Task: estimate the r2SCAN+rVV10 result for a free-standing (101) slab of tetragonal (P42/nmc) HfO$_{2}$ with 6 cation layers (bare, 1 Al_Hf + 1 F_O per 45 Å² cell in the top cation layer, hkl on a = 3.6, b = 3.6, c = 5.2 Å) (remark: not checked against measurements; the doped film is only metastable).
Answer: mean change on doping in the bond vectors of cation layer 1 (counted from the face near the dopants) 0.44 Å, mean change on doping in the bond vectors of cation layer 2 (counted from the face near the dopants) 0.16 Å, mean change on doping in the bond vectors of cation layer 3 (counted from the face near the dopants) 0.05 Å, mean change on doping in the bond vectors of cation layer 4 (counted from the face near the dopants) 0.02 Å, mean change on doping in the bond vectors of cation layer 5 (counted from the face near the dopants) 0.01 Å and mean change on doping in the bond vectors of cation layer 6 (counted from the face near the dopants) 0.00 Å

Task: estimate the r2SCAN+rVV10 result for a free-standing ($\bar{1}$11) slab of monoclinic (P21/c) HfO$_{2}$ with 6 cation layers (clean surfaces, 2 Dy substituting for Hf and 1 O vacancy per 44 Å² cell, dopants in the central layers) (remark: not checked against measurements).
Answer: mean change on doping in the bond vectors of cation layer 1 (counted from the surface, mean of both faces) 0.09 Å, mean change on doping in the bond vectors of cation layer 2 (counted from the surface, mean of both faces) 0.12 Å and mean change on doping in the bond vectors of cation layer 3 (counted from the surface, mean of both faces) 0.27 Å

Q: What does r2SCAN+rVV10 give for a free-standing (111) slab of monoclinic (P21/c) Hf$_{0.5}$Zr$_{0.5}$O$_{2}$ with 6 cation layers (alternating Hf/Zr cation planes, unpassivated, 2 La_Hf + 1 V_O per 49 Å² surface cell, dopants in the subsurface (second) cation layer) (remark: not checked against measurements)?
A: The mean change on doping in the bond vectors of cation layer 1 (counted from the face near the dopants) is 0.58 Å, the mean change on doping in the bond vectors of cation layer 2 (counted from the face near the dopants) is 0.51 Å, the mean change on doping in the bond vectors of cation layer 3 (counted from the face near the dopants) is 0.24 Å, the mean change on doping in the bond vectors of cation layer 4 (counted from the face near the dopants) is 0.12 Å, the mean change on doping in the bond vectors of cation layer 5 (counted from the face near the dopants) is 0.05 Å and the mean change on doping in the bond vectors of cation layer 6 (counted from the face near the dopants) is 0.02 Å.

Q: What does r2SCAN+rVV10 give for a freestanding HfO$_{2}$ membrane with (001) faces and 6 cation layers, derived from the polar oIII polymorph (Pca2_1) (polar axis along c, 1×2 cell of 52 Å² with 1 Ca on Hf sites in the middle layers, 1 O vacancy, and 2 each of OH⁻ added on the positive face and H⁺ on the negative face) (remark: not checked against measurements; includes a lasting rearrangement of the host)?
A: The mean change on doping in the bond vectors of cation layer 1 (counted from the polarization's positive face) is 0.03 Å, the mean change on doping in the bond vectors of cation layer 2 (counted from the polarization's positive face) is 0.04 Å, the mean change on doping in the bond vectors of cation layer 3 (counted from the polarization's positive face) is 0.17 Å, the mean change on doping in the bond vectors of cation layer 4 (counted from the polarization's positive face) is 0.31 Å, the mean change on doping in the bond vectors of cation layer 5 (counted from the polarization's positive face) is 0.43 Å and the mean change on doping in the bond vectors of cation layer 6 (counted from the polarization's positive face) is 0.42 Å.

Q: What does r2SCAN+rVV10 give for a free-standing (101) film of 6 cation layers cut from tetragonal (P42/nmc) Hf0.5Zr0.5O2 (indexed on a 3.6 × 3.6 × 5.2 Å cell, Hf and Zr in alternate planes, bare, doped with 1 Mg for Hf and 1 O vacancy per 45 Å² cell, dopants in the second cation layer) (remark: not checked against measurements; the doped film is only metastable)?
A: The mean change on doping in the bond vectors of cation layer 1 (counted from the face near the dopants) is 0.51 Å, the mean change on doping in the bond vectors of cation layer 2 (counted from the face near the dopants) is 0.32 Å, the mean change on doping in the bond vectors of cation layer 3 (counted from the face near the dopants) is 0.10 Å, the mean change on doping in the bond vectors of cation layer 4 (counted from the face near the dopants) is 0.02 Å, the mean change on doping in the bond vectors of cation layer 5 (counted from the face near the dopants) is 0.01 Å and the mean change on doping in the bond vectors of cation layer 6 (counted from the face near the dopants) is 0.01 Å.

Q: What does r2SCAN+rVV10 give for a free-standing ($\bar{1}$11) slab of monoclinic (P21/c) Hf$_{0.5}$Zr$_{0.5}$O$_{2}$ with 6 cation layers (Hf and Zr in alternate planes, with 2 H2O taken up on each face, doped with 1 Sr for Hf and 1 O vacancy per 44 Å² cell, dopants in the outermost cation layer at the face with the higher vacuum level before doping) (remark: not checked against measurements; sensitive to the arrangement of H)?
A: The mean change on doping in the bond vectors of cation layer 1 (counted from the face with the higher vacuum level before doping) is 0.50 Å, the mean change on doping in the bond vectors of cation layer 2 (counted from the face with the higher vacuum level before doping) is 0.11 Å, the mean change on doping in the bond vectors of cation layer 3 (counted from the face with the higher vacuum level before doping) is 0.04 Å, the mean change on doping in the bond vectors of cation layer 4 (counted from the face with the higher vacuum level before doping) is 0.01 Å, the mean change on doping in the bond vectors of cation layer 5 (counted from the face with the higher vacuum level before doping) is 0.01 Å and the mean change on doping in the bond vectors of cation layer 6 (counted from the face with the higher vacuum level before doping) is 0.01 Å.